Simulation summary

DFT (r2SCAN) predicts that AlIn₂N₆Sc₃ [#8] has an energy relative to the composition-weighted average of ScInN₂ and ScAlN₂ in their Cm forms of 40.93 meV/atom.
DFT (LDA) predicts that Al₂InN₆Sc₃ [#8] (remark: doubtful: it includes the strain energy of another functional's geometry) has an energy relative to the composition-weighted average of ScInN₂ and ScAlN₂ in their Cm forms of 12.67 meV/atom.